When Fe2 Ge1 O5 (Ima2) is calculated with HSE06, the theoretical E_g is 4.08 eV. We ran r²SCAN on Ba4 Bi2 O9 (P2_1/c) and found that its theoretical E_g is 0.90 eV.